Simulation summary

Within DFT (PBEsol), orthorhombic Ni3Rh2 (space group Immm) (-1.5% biaxial strain in the (001) plane) (remark: doubtful) is found to have a magnetic moment per atom of 0.23 μB/atom.